Relaxed structures from a DFT study of an ordered monolayer of the aminosilane C16H37NSi (O-H* + R-SiMe2(NMe2) → O-SiMe2R* + HNMe2, R = dodecyl) on 4H-SiC(0001), with one OH on each top Si atom

They can include metastable forms, forms that only their symmetry keeps from distorting, and reference structures, such as a clean host or a free molecule. Many lattices were held, and may come from another functional. Learned potentials proposed many of the starting structures, and made any amorphous part.

A slab (30 C, 38 H, 4 O and 17 Si atoms), relaxed in rev-vdW-DF2 with the first 12 atoms held:
89
Lattice="-5.3259 3.0749 0 0 -6.1498 0 0 0 48" pbc="T T F"
H 0 -3.075 1
H -2.663 -1.537 1
H 0 0 1
H -2.663 1.538 1
C 0 -3.075 2.098
C -2.663 -1.537 2.098
C 0 0 2.098
C -2.663 1.537 2.098
Si -1.775 -3.075 2.729
Si -4.438 -1.537 2.729
Si -1.775 0 2.729
Si -4.438 1.537 2.729
C -1.774 -3.076 4.625
C -4.439 -1.537 4.624
C -1.776 0 4.627
C -4.438 1.54 4.623
Si -5.325 -3.074 5.261
Si -2.664 -1.54 5.257
Si -5.323 0.002 5.258
Si -2.664 1.538 5.261
C -2.664 -1.544 7.144
C -5.319 0.005 7.147
C -0.001 -6.148 7.155
C -2.666 1.539 7.155
Si -0.886 -4.602 7.78
Si -3.552 -3.071 7.802
Si -0.895 -1.538 7.79
Si -3.541 -0.011 7.791
C -0.88 -4.587 9.67
C -3.554 -3.073 9.716
C -0.898 -1.535 9.683
C -3.526 -0.018 9.692
Si -0.016 -6.137 10.286
Si -2.648 -4.614 10.278
Si -5.299 0.022 10.272
Si -2.655 -1.552 10.388
O -0.081 -6.098 11.934
O -2.535 -4.67 11.946
O -5.13 0.11 11.931
O -2.578 -1.586 12.046
H -0.87 -5.6 12.255
H -3.352 1.095 12.339
H -0.553 -2.52 12.377
Si -2.723 -1.686 13.721
H -4.23 -3.656 13.831
H -1.046 -3.538 14.12
H -3.878 0.399 14.211
H -2.145 0.722 14.248
H -5.103 -2.185 14.306
C -4.14 -2.708 14.365
H -0.29 -1.934 14.384
C -1.216 -2.514 14.484
C -2.914 -0.004 14.557
H -3.929 -2.921 15.427
H -1.43 -2.587 15.565
H -0.776 -0.284 15.966
C -2.912 -0.108 16.105
H -3.277 -1.098 16.44
H -3.626 0.621 16.534
H -1.305 -4.924 16.685
C -1.509 0.136 16.671
H -4.425 -3.532 17.588
H -1.37 -1.558 18.006
C -1.204 -0.462 18.043
C -5.079 2.894 18.44
H -4.941 -2.164 18.578
H -1.898 -0.074 18.814
H -2.498 -3.928 19.099
H -4.703 1.064 19.529
C -4.581 2.155 19.68
C -3.115 -3.684 19.988
H -2.997 -2.592 20.142
H -0.48 -4.286 20.645
H -5.208 2.416 20.554
H -2.643 0.629 21.032
C -2.565 -4.429 21.203
C -1.116 -4.065 21.525
H -1.04 -2.971 21.685
H -3.202 -4.214 22.083
H -3.81 -1.628 22.136
H -0.657 0.263 22.606
C -0.554 -4.792 22.748
C -4.415 -1.378 23.028
H -4.316 -0.285 23.162
H -1.167 -4.541 23.636
H -3.921 -3.194 24.134
C -3.85 -2.099 24.25
H -2.789 -1.85 24.413
H -4.404 -1.826 25.163

A slab (30 C, 38 H, 4 O and 17 Si atoms), relaxed in rev-vdW-DF2 with the first 12 atoms held:
89
Lattice="-5.3259 3.0749 0 0 -6.1498 0 0 0 48" pbc="T T F"
H 0 -3.075 1
H -2.663 -1.537 1
H 0 0 1
H -2.663 1.538 1
C 0 -3.075 2.098
C -2.663 -1.537 2.098
C 0 0 2.098
C -2.663 1.537 2.098
Si -1.775 -3.075 2.729
Si -4.438 -1.537 2.729
Si -1.775 0 2.729
Si -4.438 1.537 2.729
C -1.775 -3.074 4.627
C -4.438 -1.538 4.627
C -1.775 0.002 4.623
C -4.439 1.536 4.622
Si -2.661 -1.534 5.257
Si -5.325 0.001 5.261
Si 0 -0.003 5.258
Si -2.666 1.538 5.258
C -2.659 -1.53 7.145
C -2.669 1.54 7.148
C -5.325 3.068 7.147
C -5.324 -0.001 7.155
Si -0.89 -4.619 7.772
Si -3.547 -3.06 7.785
Si -0.892 -1.541 7.8
Si -3.547 -0.002 7.799
C -0.89 -4.627 9.656
C -3.543 -3.045 9.674
C -0.891 -1.551 9.712
C -3.54 0.003 9.712
Si -2.657 -4.585 10.265
Si -5.319 -0.026 10.281
Si -5.321 3.064 10.271
Si -2.657 -1.524 10.396
O -2.568 -4.45 11.923
O -5.285 -0.179 11.941
O -5.286 2.997 11.936
O -2.665 -1.524 12.049
H -3.421 -4.145 12.307
H -0.873 -3.354 12.297
H -5.112 -2.27 12.33
Si -2.586 -1.362 13.726
H -0.155 -1.76 13.781
H -1.764 0.979 14.043
H -4.983 -1.727 14.078
H -4.14 -3.27 14.216
H -3.538 0.901 14.242
H -0.979 -3.203 14.428
C -0.998 -2.104 14.389
C -2.594 0.373 14.421
C -4.088 -2.21 14.508
H -0.857 -1.736 15.419
H -2.477 0.27 15.515
C -4.219 -2.115 16.043
H -2.435 -3.368 16.138
H -5.226 -2.474 16.328
H -4.197 -1.052 16.345
C -3.142 -2.892 16.837
H -2.085 -1.063 17.303
H -3.606 -3.727 17.393
H -0.421 -2.902 17.521
C -2.362 -2.007 17.813
C -1.09 -2.645 18.365
H -3.024 -1.706 18.648
H -1.33 -3.604 18.864
H -0.181 -0.745 18.856
H -3.678 0.617 18.938
C -0.348 -1.729 19.34
C -4.335 0.785 19.813
H -0.994 -1.527 20.216
H -4.495 -0.213 20.267
H -1.624 -5.208 20.444
H -3.445 -3.469 20.357
C -3.62 1.688 20.818
C -2.291 1.117 21.31
H -4.285 1.871 21.683
H -2.467 0.12 21.762
H -1.421 -3.135 21.881
H -4.914 -1.785 21.897
C -1.578 -4.139 22.324
C -0.233 -4.703 22.781
H -0.391 -5.707 23.22
H -2.232 -3.985 23.204
H -4.656 0.269 23.367
C -4.837 -0.734 23.788
H -3.862 -1.155 24.08
H -0.11 -3.68 24.705

A slab (30 C, 38 H, 4 O and 17 Si atoms), relaxed in rev-vdW-DF2 with the first 12 atoms held:
89
Lattice="-5.3259 3.0749 0 0 -6.1498 0 0 0 48" pbc="T T F"
H 0 -3.075 1
H -2.663 -1.537 1
H 0 0 1
H -2.663 1.538 1
C 0 -3.075 2.098
C -2.663 -1.537 2.098
C 0 0 2.098
C -2.663 1.537 2.098
Si -1.775 -3.075 2.729
Si -4.438 -1.537 2.729
Si -1.775 0 2.729
Si -4.438 1.537 2.729
C -1.774 -3.076 4.624
C -4.439 -1.538 4.624
C -1.776 0 4.626
C -4.438 1.539 4.623
Si -2.664 -1.539 5.256
Si -5.324 0.002 5.257
Si 0 0 5.26
Si -2.665 1.538 5.26
C -2.665 -1.541 7.143
C -5.321 0.005 7.147
C -0.001 -0.001 7.153
C -2.666 1.54 7.153
Si -0.886 -4.605 7.777
Si -3.552 -3.069 7.8
Si -0.897 -1.539 7.791
Si -3.542 -0.008 7.79
C -0.879 -4.594 9.666
C -3.553 -3.067 9.713
C -0.902 -1.539 9.687
C -3.529 -0.012 9.693
Si -2.647 -4.608 10.269
Si -5.302 0.015 10.272
Si -0.013 0.006 10.284
Si -2.66 -1.543 10.394
O -2.517 -4.635 11.936
O -0.061 0.025 11.935
O -5.138 0.069 11.93
O -2.607 -1.563 12.055
H -0.855 -5.637 12.257
H -0.608 -2.68 12.394
H -3.35 1.206 12.357
Si -2.697 -1.518 13.736
H -5.069 -1.879 13.954
H -4.234 -3.41 14.08
H -0.242 -1.74 14.085
H -1.841 0.82 14.24
H -1.008 -3.345 14.307
H -3.627 0.773 14.283
C -4.216 -2.373 14.443
C -1.132 -2.264 14.461
C -2.712 0.202 14.492
H -1.159 -2.085 15.547
H -2.694 0.045 15.585
C -4.432 -2.341 15.969
H -0.113 -5.827 16.177
H -2.663 -3.609 16.151
H -4.478 -1.29 16.311
C -3.383 -3.103 16.815
H -2.312 -1.272 17.261
H -3.871 -3.914 17.387
H -0.684 -3.128 17.625
C -2.627 -2.194 17.79
C -1.389 -2.826 18.425
H -3.321 -1.854 18.583
H -1.668 -3.761 18.949
H -0.505 -0.908 18.89
H -3.994 0.478 19.08
C -0.683 -1.879 19.397
C -4.681 0.658 19.929
H -1.359 -1.656 20.245
H -4.846 -0.332 20.399
H -3.829 -3.574 20.464
H -1.993 0.854 20.631
C -4.005 1.588 20.937
C -2.684 1.041 21.476
H -4.696 1.779 21.78
H -2.861 0.053 21.946
H -1.849 -3.189 22.029
H -5.321 -1.819 22.111
C -2.001 -4.187 22.487
C -0.657 -4.727 22.981
H -2.674 -4.025 23.352
H -0.813 0.428 23.437
H -5.112 0.267 23.546
C -5.287 -0.731 23.982
H -4.312 -1.135 24.294
H -0.574 -3.669 24.887

A slab (34 C, 40 H, 5 O and 21 Si atoms), relaxed in rev-vdW-DF2 with the first 15 atoms held:
100
Lattice="-5.3259 -6.1498 0 2.663 -4.6124 0 0 0 48" pbc="T T F"
H -2.663 -7.687 1
H 0 -6.149 1
H -2.663 -4.612 1
H 0 -3.075 1
H 0 0 1
C -2.663 -7.687 2.098
C 0 -6.15 2.098
C -2.663 -4.612 2.098
C 0 -3.075 2.098
C 0 0 2.098
Si -1.775 -9.225 2.729
Si -1.775 -6.15 2.729
Si 0.888 -4.612 2.729
Si -1.775 -3.075 2.729
Si 0.888 -1.538 2.729
C -1.774 -9.226 4.624
C -1.775 -6.149 4.624
C 0.887 -4.612 4.624
C -1.776 -3.074 4.624
C 0.888 -1.539 4.624
Si -2.661 -7.688 5.256
Si 0 -6.149 5.259
Si -2.662 -4.61 5.261
Si -0.003 -3.076 5.262
Si -0.001 -0.002 5.257
C -2.66 -7.687 7.145
C 0 -6.148 7.148
C -0.002 -0.003 7.145
C -2.661 -4.608 7.154
C -0.006 -3.076 7.155
Si -0.885 -7.678 7.796
Si -3.55 -6.149 7.778
Si -0.886 -4.621 7.802
Si 1.775 -3.075 7.777
Si -0.895 -1.536 7.798
C -3.546 -9.223 9.668
C -0.881 -7.672 9.7
C -3.543 -6.146 9.668
C -0.88 -4.625 9.712
C -0.891 -1.533 9.703
Si -2.66 -7.683 10.281
Si -5.308 -6.141 10.282
Si -2.659 -4.604 10.287
Si 0.013 -3.075 10.282
Si 0.013 -6.15 10.394
O -2.608 -7.712 11.942
O -5.128 -6.109 11.941
O 0.122 -3.112 11.944
O 0.091 -6.146 12.047
O -2.608 -4.523 11.951
H -3.494 -4.336 12.336
H -3.433 -7.406 12.377
H 2.065 -4.277 12.43
H -0.721 -3.379 12.37
Si 0.092 -6.156 13.724
H -2.366 -5.846 13.768
H 0.999 -3.732 13.945
H -1.834 -3.94 14.159
H -1.889 -7.451 14.273
C -1.652 -6.378 14.413
C 1.074 -4.708 14.438
H 2.136 -5.004 14.468
C -1.626 -2.934 14.535
H -0.546 -2.753 14.535
H -3.8 -5.174 15.322
H 0.757 -4.572 15.485
H -1.952 -2.904 15.593
C -1.903 -6.004 15.889
H -3.909 -6.805 15.981
C -3.406 -5.828 16.126
H -1.384 -5.067 16.161
H -3.003 -9.112 16.584
H -1.499 -6.784 16.563
H 2.161 -4.521 17.392
C -2.699 -9.671 17.491
C -3.842 -5.226 17.464
H -3.35 -4.243 17.606
H 0.246 -2.214 17.658
H -3.514 -5.863 18.307
H 0.095 -3.754 18.507
C 0.51 -2.731 18.603
C -3.292 -8.969 18.708
H 0.704 -6.113 18.653
H -2.865 -7.953 18.794
H -2.067 -3.042 19.507
H -3.01 -9.502 19.637
H -1.532 -5.436 19.58
C -1.702 -2.001 19.608
C -0.181 -2.022 19.767
H 0.201 -0.986 19.852
H -1.639 -6.986 20.418
C -1.303 -5.94 20.538
C 0.211 -5.93 20.75
H 0.085 -2.523 20.718
H 0.564 -4.887 20.856
H -3.174 -5.275 21.456
H 0.453 -6.433 21.706
C -2.092 -5.28 21.668
H -1.774 -4.236 21.818
H -1.94 -5.814 22.62

A slab (34 C, 40 H, 5 O and 21 Si atoms), relaxed in rev-vdW-DF2 with the first 15 atoms held:
100
Lattice="-5.3259 -6.1498 0 2.663 -4.6124 0 0 0 48" pbc="T T F"
H -2.663 -7.687 1
H 0 -6.149 1
H -2.663 -4.612 1
H 0 -3.075 1
H 0 0 1
C -2.663 -7.687 2.098
C 0 -6.15 2.098
C -2.663 -4.612 2.098
C 0 -3.075 2.098
C 0 0 2.098
Si -1.775 -9.225 2.729
Si -1.775 -6.15 2.729
Si 0.888 -4.612 2.729
Si -1.775 -3.075 2.729
Si 0.888 -1.538 2.729
C -1.778 -9.224 4.625
C -1.775 -6.152 4.624
C 0.888 -4.61 4.625
C -1.774 -3.077 4.624
C 0.887 -1.536 4.624
Si -2.667 -7.687 5.261
Si 0.004 -6.15 5.255
Si -2.665 -4.616 5.256
Si 0.001 -3.072 5.261
Si 0 0 5.262
C 0.005 -6.15 7.141
C -2.667 -4.617 7.144
C -2.669 -7.688 7.154
C 0.001 -3.069 7.154
C 0.001 -0.001 7.155
Si -0.888 -7.685 7.771
Si -3.557 -6.15 7.805
Si -0.888 -4.614 7.769
Si 1.778 -3.082 7.8
Si -0.887 -1.53 7.804
C -0.884 -7.683 9.657
C -3.552 -6.15 9.724
C -0.884 -4.614 9.651
C 1.783 -3.087 9.706
C -0.885 -1.528 9.717
Si -2.644 -7.699 10.282
Si -0.006 -6.144 10.294
Si -2.643 -4.596 10.266
Si 0.005 -3.083 10.282
Si -5.323 -6.153 10.405
O -2.485 -7.792 11.947
O -2.468 -4.494 11.934
O 0.07 -3.115 11.939
O -0.025 -6.149 11.952
O -5.26 -6.148 12.052
H -0.79 -3.408 12.318
H -3.281 -8.157 12.392
H -0.893 -5.931 12.351
H -3.26 -4.098 12.363
Si 2.631 -4.586 13.726
H -2.867 -6.465 13.809
H -1.075 -2.322 13.966
H 0.813 -2.878 14.159
H -3.355 -4.86 14.296
H -2.877 -8.345 14.423
C -3.604 -5.932 14.426
C -3.498 -9.244 14.5
H 0.548 -5.606 14.493
C -1.073 -1.352 14.471
H -1.417 -6.969 15.411
H -0.752 -1.498 15.516
H 1.77 -3.345 15.577
C -3.388 -6.277 15.914
H -1.434 -5.367 16.141
H -3.87 -7.237 16.17
C -1.889 -6.375 16.22
H -3.862 -5.514 16.56
H -2.291 -3.092 16.723
C -1.491 -7.019 17.549
H -1.969 -8.015 17.631
C 0.029 -7.166 17.628
H 0.488 -6.16 17.563
H -0.267 -3.878 17.854
H -1.864 -6.423 18.403
H -0.138 -2.333 18.698
C -0.553 -3.357 18.789
H 1.917 -4.56 18.881
H -2.509 -4.289 18.917
C -2.078 -3.272 18.854
H -3.327 -9.174 19.747
H 0.277 -7.361 19.78
H -3.831 -6.733 19.846
C 1.64 -4.068 19.834
H -0.259 -5.1 20.045
C 0.116 -4.061 19.968
H -3.771 -5.199 20.72
C -4.093 -6.253 20.808
H -0.171 -3.562 20.914
C 2.377 -4.755 20.982
H -0.623 -1.194 21.064
H -2.239 -6.9 21.772
C -3.327 -6.929 21.944
H 2.104 -4.272 21.94
H -3.623 -7.986 22.05
H -3.526 -6.429 22.906

A slab (34 C, 40 H, 5 O and 21 Si atoms), relaxed in rev-vdW-DF2 with the first 15 atoms held:
100
Lattice="-5.3259 -6.1498 0 2.663 -4.6124 0 0 0 48" pbc="T T F"
H -2.663 -7.687 1
H 0 -6.149 1
H -2.663 -4.612 1
H 0 -3.075 1
H 0 0 1
C -2.663 -7.687 2.098
C 0 -6.15 2.098
C -2.663 -4.612 2.098
C 0 -3.075 2.098
C 0 0 2.098
Si -1.775 -9.225 2.729
Si -1.775 -6.15 2.729
Si 0.888 -4.612 2.729
Si -1.775 -3.075 2.729
Si 0.888 -1.538 2.729
C -1.776 -9.223 4.624
C -4.438 -7.686 4.625
C -1.777 -6.149 4.625
C 0.889 -4.614 4.624
C -1.775 -3.077 4.625
Si -2.663 -7.686 5.26
Si -0.001 -6.153 5.257
Si -5.324 -6.148 5.262
Si -2.666 -4.613 5.262
Si 0.003 -3.076 5.256
C -0.003 -6.154 7.146
C 0.005 -3.075 7.143
C -2.66 -10.758 7.156
C -2.663 -7.687 7.151
C -2.67 -4.614 7.156
Si -3.548 -9.217 7.799
Si -0.896 -7.687 7.801
Si -3.548 -6.159 7.805
Si -0.889 -4.611 7.775
Si -0.886 -1.539 7.775
C -3.545 -9.212 9.705
C -0.893 -7.683 9.71
C -3.543 -6.163 9.718
C -0.885 -4.608 9.663
C -0.88 -1.537 9.663
Si -5.323 -6.147 10.288
Si 0.017 -6.137 10.272
Si -2.65 -4.612 10.284
Si 0.001 -3.071 10.285
Si -2.655 -7.691 10.406
O -5.27 -6.09 11.95
O 0.187 -6.066 11.93
O -2.524 -4.644 11.947
O 0.049 -3.097 11.948
O -2.59 -7.697 12.058
H 1.828 -4.412 12.34
H -0.59 -5.676 12.384
H -3.359 -4.91 12.388
H -0.776 -2.795 12.383
Si -2.622 -7.747 13.738
H 0.175 -1.274 13.92
H -1.768 -5.354 13.971
H -0.55 -6.626 14.075
H -4.492 -5.542 14.051
C -1.562 -6.336 14.419
C -1.688 -9.175 14.513
H 0.729 -2.868 14.48
C 0.973 -1.793 14.461
H -3.278 -4.338 14.58
H -2.061 -9.252 15.55
H -4.334 -7.589 15.508
H 0.35 -5.089 15.521
C -1.453 -6.182 15.946
H -0.96 -4.074 16.129
C -0.463 -5.055 16.274
H -1.093 -7.127 16.395
H -2.439 -5.975 16.405
H 1.821 -3.934 16.877
C 0.198 -5.109 17.651
H 0.706 -6.087 17.762
C 1.227 -3.986 17.809
H 0.705 -3.011 17.885
H -1.581 -9.106 18.068
H -0.559 -5.062 18.458
H 0.054 -0.51 18.877
C -2.097 -9.178 19.047
C 2.193 -4.151 18.979
H -2.614 -8.207 19.186
H -2.199 -3.554 19.166
H 1.636 -4.204 19.933
H -3.196 -5.717 20
C -3.712 -4.746 20.144
C -2.678 -3.62 20.163
H -0.102 -2.585 20.227
H -0.533 -7.264 20.311
H -1.55 -9.419 21.13
H -1.065 -4.74 21.081
C -1.595 -3.778 21.231
C -0.582 -2.633 21.222
H -1.121 -1.674 21.341
H -4.111 -8.076 22.249
H -2.07 -3.843 22.229
H 1.05 -3.698 22.209
C 0.489 -2.753 22.305
H 0.038 -2.738 23.311

A slab (38 C, 42 H, 6 O and 25 Si atoms), relaxed in rev-vdW-DF2 with the first 18 atoms held:
111
Lattice="-5.3259 6.1498 0 -5.3259 -3.0749 0 0 0 48" pbc="T T F"
H -2.663 -1.537 1
H -5.326 0 1
H 0 0 1
H -7.989 1.538 1
H -2.663 1.538 1
H -5.326 3.075 1
C -2.663 -1.538 2.098
C -5.326 0 2.098
C 0 0 2.098
C -7.989 1.537 2.098
C -2.663 1.537 2.098
C -5.326 3.075 2.098
Si -4.438 -1.538 2.729
Si -7.101 0 2.729
Si -1.775 0 2.729
Si -4.438 1.537 2.729
Si -7.101 3.075 2.729
Si -4.438 4.612 2.729
C -4.439 -1.539 4.622
C -7.1 0 4.625
C -1.777 0.003 4.622
C -4.437 1.535 4.627
C -7.101 3.074 4.626
C -4.44 4.612 4.624
Si -2.663 -1.534 5.253
Si -5.325 -0.005 5.262
Si -0.004 0.001 5.257
Si -7.99 1.535 5.258
Si -2.662 1.54 5.263
Si -5.323 3.073 5.259
C -2.663 -1.529 7.138
C -0.006 -0.001 7.148
C -7.992 1.534 7.149
C -5.322 3.069 7.149
C -5.324 -0.009 7.156
C -2.661 1.544 7.158
Si -6.219 -1.543 7.81
Si -3.546 0.01 7.796
Si -6.213 1.531 7.78
Si -8.876 3.083 7.766
Si -3.551 3.073 7.811
Si -6.216 4.603 7.777
C -8.868 3.094 9.647
C -6.217 -1.556 9.734
C -3.543 0.022 9.694
C -6.21 1.522 9.667
C -3.548 3.08 9.735
C -6.214 4.593 9.671
Si -2.657 -1.519 10.279
Si -5.322 -0.011 10.294
Si -7.977 1.565 10.275
Si -5.332 3.055 10.312
Si -5.301 6.115 10.268
Si -2.663 1.547 10.409
O -7.871 1.733 11.927
O -10.423 2.866 11.916
O -2.562 -1.457 11.952
O -5.303 -0.071 11.96
O -5.382 2.954 11.983
O -2.709 1.551 12.055
H -8.71 2.103 12.298
H -6.31 2.754 12.274
H -3.392 -1.117 12.356
H -5.147 0.808 12.37
H -5.864 5.533 12.372
H -5.647 -1.964 13.625
Si -2.659 1.696 13.731
H -7.223 1.006 14.137
H -1.26 -0.27 14.213
H -3.678 3.925 14.156
H -4.258 -0.209 14.287
C -1.11 0.824 14.337
C -8.057 0.356 14.426
H -5.082 1.374 14.399
C -4.124 0.849 14.551
H -9.27 3.72 14.963
H -8.043 0.241 15.525
H -3.915 0.892 15.636
C -5.897 -1.991 15.753
H -5.809 -0.904 15.932
H -9.961 2.405 15.903
C -9.839 3.505 15.89
H -7.134 3.614 15.992
H -1.259 0.696 16.528
H -4.832 3.325 16.923
H -7.65 2.232 16.96
C -7.571 3.336 16.973
H -3.575 -1.108 17.095
C -8.974 3.936 17.073
H -7.797 -0.045 17.789
H -5.379 1.979 17.926
C -5.24 3.079 17.922
H -9.444 3.639 18.029
C -6.604 3.751 18.08
H -6.479 4.852 18.073
H -5.451 -0.34 18.572
H -3.022 1.666 18.769
C -2.87 2.764 18.788
C -4.216 3.458 18.991
H -4.067 4.555 18.987
H -7.034 3.496 19.069
H -5.944 -1.731 19.537
C -5.801 -0.634 19.578
C -7.148 0.034 19.846
H -7.011 1.133 19.882
H -4.616 3.207 19.992
H -3.767 -0.773 20.37
C -4.729 -0.294 20.612
H -4.558 0.795 20.661
H -7.519 -0.261 20.846
H -5.028 -0.628 21.619

A slab (38 C, 42 H, 6 O and 25 Si atoms), relaxed in rev-vdW-DF2 with the first 18 atoms held:
111
Lattice="-5.3259 6.1498 0 -5.3259 -3.0749 0 0 0 48" pbc="T T F"
H -2.663 -1.537 1
H -5.326 0 1
H 0 0 1
H -7.989 1.538 1
H -2.663 1.538 1
H -5.326 3.075 1
C -2.663 -1.538 2.098
C -5.326 0 2.098
C 0 0 2.098
C -7.989 1.537 2.098
C -2.663 1.537 2.098
C -5.326 3.075 2.098
Si -4.438 -1.538 2.729
Si -7.101 0 2.729
Si -1.775 0 2.729
Si -4.438 1.537 2.729
Si -7.101 3.075 2.729
Si -4.438 4.612 2.729
C -4.44 -1.534 4.622
C -7.1 -0.002 4.627
C -1.775 -0.001 4.623
C -4.437 1.537 4.624
C -7.103 3.075 4.624
C -4.438 4.611 4.627
Si -5.325 -3.071 5.254
Si -2.667 -1.536 5.257
Si -5.325 0.003 5.262
Si -7.986 1.536 5.26
Si -2.662 1.533 5.262
Si -5.328 3.072 5.26
C -5.325 -3.067 7.139
C -2.67 -1.538 7.147
C -5.325 0.006 7.157
C -7.984 1.533 7.152
C -2.661 1.529 7.155
C -5.33 3.071 7.151
Si -6.209 -1.528 7.795
Si -3.556 -0.004 7.807
Si -6.213 1.533 7.814
Si -8.878 3.067 7.781
Si -3.55 3.069 7.781
Si -6.215 4.621 7.765
C -6.209 4.632 9.644
C -6.205 -1.517 9.692
C -3.554 -0.015 9.726
C -6.207 1.537 9.741
C -8.874 3.058 9.679
C -3.547 3.061 9.668
Si -5.321 -3.059 10.28
Si -7.992 1.518 10.316
Si -2.659 1.526 10.293
Si -5.316 3.105 10.27
Si -7.966 4.587 10.271
Si -5.32 0 10.41
O -5.225 3.295 11.917
O -7.772 4.462 11.926
O -5.227 -3.004 11.953
O -8.028 1.416 11.987
O -2.641 1.467 11.959
O -5.337 -0.035 12.058
H -8.958 1.254 12.291
H -6.067 3.654 12.29
H -0.749 0.359 12.36
H -2.454 2.342 12.362
H -8.556 4.103 12.394
Si -5.248 0.018 13.737
H -4.523 2.323 13.698
H -2.805 -0.57 14.075
H -6.205 2.231 14.18
H -3.859 -2.011 14.271
C -3.78 -0.922 14.436
H -7.685 -0.293 14.356
H -1.528 1.198 14.354
C -5.207 1.784 14.365
C -6.729 -0.802 14.559
H -4.141 4 15.119
H -3.817 -0.775 15.529
H -6.547 -0.699 15.646
C -4.773 2.066 15.813
H -3.799 1.585 16.019
C -4.633 3.582 16.02
H -5.639 4.045 16.04
H -8.431 2.715 16.214
H -5.49 1.644 16.544
H -9.902 2.99 17.148
H -7.51 4.807 17.126
H -8.175 0.443 17.24
C -8.919 2.479 17.181
C -3.824 4.041 17.235
H -1.267 0.837 17.88
H -3.637 -1.096 18.096
C -7.949 4.608 18.122
H -4.333 3.758 18.177
H -7.073 2.632 18.313
C -8.079 3.093 18.303
H -5.702 0.025 18.57
H -2.721 1.113 18.842
C -1.699 0.689 18.89
C -1.79 -0.812 19.175
H -6.097 4.907 19.21
H -8.533 2.867 19.288
H -7.149 0.307 19.54
C -6.125 -0.105 19.586
C -6.201 -1.598 19.908
H -5.177 -2.017 19.959
H -2.227 -0.975 20.18
H -5.246 1.761 20.315
H -4.264 0.314 20.647
C -5.297 0.695 20.59
H -1.311 1.343 20.917
H -5.731 0.63 21.601

A slab (38 C, 42 H, 6 O and 25 Si atoms), relaxed in rev-vdW-DF2 with the first 18 atoms held:
111
Lattice="-5.3259 6.1498 0 -5.3259 -3.0749 0 0 0 48" pbc="T T F"
H -2.663 -1.537 1
H -5.326 0 1
H 0 0 1
H -7.989 1.538 1
H -2.663 1.538 1
H -5.326 3.075 1
C -2.663 -1.538 2.098
C -5.326 0 2.098
C 0 0 2.098
C -7.989 1.537 2.098
C -2.663 1.537 2.098
C -5.326 3.075 2.098
Si -4.438 -1.538 2.729
Si -7.101 0 2.729
Si -1.775 0 2.729
Si -4.438 1.537 2.729
Si -7.101 3.075 2.729
Si -4.438 4.612 2.729
C -4.438 -1.535 4.623
C -7.1 -0.003 4.626
C -1.776 0 4.622
C -4.439 1.537 4.626
C -7.101 3.074 4.627
C -4.438 4.613 4.624
Si -5.327 -3.071 5.253
Si -2.664 -1.536 5.258
Si -5.325 0.001 5.265
Si -7.988 1.533 5.258
Si -2.665 1.534 5.26
Si -5.325 3.076 5.26
C -5.327 -3.066 7.139
C -2.663 -1.536 7.148
C -7.988 1.528 7.148
C -5.326 0.002 7.163
C -2.666 1.53 7.151
C -5.324 3.078 7.153
Si -6.223 -1.536 7.796
Si -3.549 -0.002 7.809
Si -6.215 1.544 7.793
Si -8.876 3.069 7.771
Si -3.547 3.062 7.797
Si -6.21 4.625 7.777
C -6.23 -1.529 9.693
C -3.546 -0.011 9.727
C -6.21 1.557 9.7
C -8.871 3.061 9.656
C -3.542 3.052 9.701
C -6.203 4.641 9.67
Si -5.31 -3.047 10.287
Si -5.329 0.007 10.299
Si -7.987 1.527 10.29
Si -5.315 3.108 10.287
Si -7.97 4.584 10.284
Si -2.665 1.521 10.396
O -5.233 3.273 11.94
O -7.833 4.418 11.937
O -5.184 -2.942 11.96
O -5.335 -0.021 11.965
O -7.94 1.473 11.964
O -2.627 1.502 12.043
H -5.558 -2.095 12.296
H -6.134 0.414 12.341
H -8.793 1.13 12.328
H -6.065 3.657 12.31
H -8.568 3.888 12.324
Si -2.762 1.48 13.725
H -1.548 -0.696 13.855
H -5.292 1.68 13.864
H -3.959 -1.458 14.128
H -7.139 0.686 14.227
H -5.845 -0.548 14.306
C -4.415 2.051 14.394
H -4.458 3.152 14.399
C -6.907 -0.357 14.495
C -2.252 -0.164 14.515
C -3.365 -1.101 14.99
H -7.467 3.266 15.18
H -1.662 0.144 15.402
H -4.471 1.712 15.443
H -9.848 2.522 15.357
H -4.076 -0.541 15.627
H -7.056 -0.449 15.586
C -8.191 3.845 15.788
C -9.324 2.926 16.247
H -8.056 1.218 16.565
H -5.2 3.593 16.6
H -7.626 4.206 16.67
H -4.755 -2.63 16.798
C -8.843 1.765 17.115
H -5.677 1.291 17.445
H -3.305 2.148 17.497
C -4.624 3.86 17.504
H -8.351 2.159 18.026
C -4.09 2.581 18.149
H -5.342 4.35 18.187
H -6.163 -1.11 18.319
H -3.833 -0.183 18.324
C -5.163 1.523 18.398
C -4.606 0.233 19.001
H -5.943 1.936 19.067
H -3.582 2.826 19.102
C -5.67 -0.829 19.271
H -1.417 -0.337 19.336
H -9.673 3.611 19.297
C -5.12 -2.086 19.945
H -6.467 -0.394 19.906
H -4.082 0.471 19.946
C -0.881 -0.041 20.253
H -5.791 5.197 20.709
H -4.604 -1.799 20.88
H -1.631 0.373 20.949
